Sr3GeSe4 (space group Pmm2, orthorhombic) | r²SCAN+rVV10 | dE_g/dP: -20.9 meV/GPa | calculated V(dE_g/dV): 0.95 eV | calculated change in the smallest direct energy gap per unit volumetric strain: 1.11 eV | bulk modulus: 45.6 GPa
Ba2ZnSbP (space group P2_1/m, monoclinic) | r²SCAN+rVV10 | dE_g/dP: -41.6 meV/GPa | calculated V(dE_g/dV): 1.36 eV | calculated change in the smallest direct energy gap per unit volumetric strain: 1.97 eV | bulk modulus: 32.6 GPa